Simulation summary

With the Bethe-Salpeter equation (on r2SCAN's bands), we obtain for Cs2PtI4 [P4/mmm] (gap: G0W0) a lowest singlet exciton binding energy from the Bethe–Salpeter equation of 1.417 eV, an E(first bright exciton) − E(S1) of 1149 meV, an energy spacing from the lowest singlet exciton (S1) to the first nondark one of 1149 meV, a total oscillator strength of the lowest bright exciton of 0.22 per nm³, an oscillator strength f of the lowest-energy bright exciton, maximized over light polarization of 0.3 per nm³ and a ΔEST of 459.7 meV.